Simulation summary

According to r²SCAN, the hexagonal LiCl (10-10) surface [P63mc, hexagonal] (film 6.8 angstroms in thickness) (remark: doubtful: it includes the strain energy of another functional's geometry) has a specific surface energy of 0.24 J/m².